{"compound": "Tl2HSI", "space_group": "P4mm", "system": "arsenic-for-sulfur substitution, 1 out of 6", "method": "SevenNet-0 (machine-learned potential)", "substitutional energy [eV]": 1.26}
{"compound": "infinite-layer LaNiO2", "system": "silver-for-nickel substitution, 1 out of 8", "method": "GGA-PBEsol", "remark": "doubtful", "substitutional energy [eV]": 1.10}
{"compound": "NbIrZn", "space_group": "P-62m", "system": "magnesium-for-zinc substitution, 1 out of 9", "method": "HSE", "substitutional energy [eV]": 0.49}
{"compound": "iron indium selenide", "space_group": "I-4", "system": "bismuth-for-iron substitution, 1 out of 5", "method": "r²SCAN+rVV10", "remark": "doubtful: it includes the strain energy of another functional's geometry", "substitutional energy [eV]": 1.09}
{"compound": "rubidium hexabromotellurate", "space_group": "I4/m", "system": "iodine-for-bromine substitution (1-fold site), 1 out of 24", "method": "r²SCAN", "substitutional energy [eV]": 0.45}
{"compound": "InAl5N3P3", "space_group": "P3m1", "system": "carbon-for-nitrogen substitution (site 1 of 3), 1 out of 12", "method": "HSE", "remark": "doubtful", "substitutional energy [eV]": 1.57}
{"compound": "Y6PtIn2", "space_group": "P-62m", "system": "zirconium-for-yttrium substitution (14-fold site), 1 out of 18", "method": "PET-OMAD-S (machine-learned potential)", "substitutional energy [eV]": 0.30}
{"compound": "Mg3Sc9O2", "space_group": "P-3m1", "system": "cadmium-for-magnesium substitution (site 2 of 2), 1 out of 6", "method": "r²SCAN+SOC", "remark": "doubtful: it includes the strain energy of another functional's geometry", "substitutional energy [eV]": -0.81}
{"compound": "CaZnAsCl", "system": "sulfur-for-chlorine substitution in a sheet, 1 out of 8", "method": "PET-OMat-S (machine-learned potential)", "substitutional energy [eV]": 1.98}
{"compound": "SiO2", "space_group": "P1", "system": "Br substituting for O (site 3 of 8), 1 in 32", "method": "GGA-PBEsol", "substitutional energy [eV]": 5.34}
{"compound": "Ga3AlN4", "space_group": "Fmm2", "system": "tin-for-aluminum substitution, 1 out of 4", "method": "GGA-PBEsol", "substitutional energy [eV]": 4.64}
{"compound": "PbSnS2", "space_group": "P2_1/c", "system": "indium-for-lead substitution, 1 out of 8", "method": "r²SCAN+rVV10", "substitutional energy [eV]": 0.73}
{"compound": "CaTe3O8", "space_group": "C2/c", "system": "phosphorus-for-oxygen substitution (site 2 of 4), 1 out of 16", "method": "GGA-PBEsol", "substitutional energy [eV]": 3.93}
{"compound": "PdPtGe", "space_group": "P31m", "system": "aluminum-for-germanium substitution (next to 6 Pd and 3 Pt), 1 out of 9", "method": "PET-OMat-S (machine-learned potential)", "substitutional energy [eV]": -0.98}
{"compound": "Pt2CuAl", "space_group": "Pmmm", "system": "zinc-for-copper substitution, 1 out of 8", "method": "r²SCAN", "remark": "doubtful", "substitutional energy [eV]": -0.59}
{"compound": "Mg2SeTe", "space_group": "R3m", "system": "Cl substituting for Se, 1 in 16", "method": "r²SCAN+rVV10", "remark": "doubtful: it includes the strain energy of another functional's geometry", "substitutional energy [eV]": 1.35}
{"compound": "HgZn2S3", "space_group": "R3", "system": "Te substituting for S (site 2 of 4), 1 in 24", "method": "GGA-PBEsol", "substitutional energy [eV]": 0.78}
{"compound": "h-yttrium indium oxide", "system": "platinum-for-indium substitution, 1 out of 6", "method": "GGA-PBEsol", "substitutional energy [eV]": 4.22}
{"compound": "molybdenum triiodide", "space_group": "Pmmn", "system": "selenium-for-iodine substitution (site 2 of 4), 1 out of 24", "method": "LDA", "remark": "doubtful: it includes the strain energy of another functional's geometry", "substitutional energy [eV]": -2.46}
{"compound": "Ca3Au2Ga7", "space_group": "C2/m", "system": "hafnium-for-calcium substitution (16-fold site), 1 out of 9", "method": "SevenNet-0 (machine-learned potential)", "substitutional energy [eV]": 0.88}
{"compound": "Sn8GeSi7", "space_group": "P-4", "system": "gallium-for-tin substitution (site 2 of 4), 1 out of 16", "method": "r²SCAN", "substitutional energy [eV]": -0.01}
{"compound": "Zr5Si3N", "space_group": "P6_3/mcm", "system": "hafnium-for-zirconium substitution (8-fold site), 1 out of 20", "method": "r²SCAN+D3(BJ)", "substitutional energy [eV]": 0.08}
{"compound": "ZrTiTa2N4", "space_group": "Pmm2", "system": "niobium-for-zirconium substitution, (001) biaxial strain ε∥ = -1% (ordered-cell indexing), 1 of 4 sublattice sites", "method": "TPSS", "remark": "doubtful: it includes the strain energy of another functional's geometry", "substitutional energy [eV]": 0.95}
{"compound": "Sc3Rh2In4", "space_group": "P-6", "system": "cadmium-for-indium substitution (12-fold site), 1 out of 12", "method": "optB86b-vdW", "remark": "doubtful: it includes the strain energy of another functional's geometry", "substitutional energy [eV]": 0.53}